## hexagonal MoTe2, Er_Mo
DD-RSH-CAM results
remark: this charge state isn't settled
distance from the Er atom to its nearest neighbour, Te (charge -3): 2.90 Å
displacement of the Er atom from the lattice site (charge -3): 0.00 Å